DFT results

compound	method	longest Si-Cl bond length within the adsorbate [Å]
SiCl2OCH(CH3)2 on the Si-terminated (111) surface of C54-phase TiSi2	rev-vdW-DF2	2.12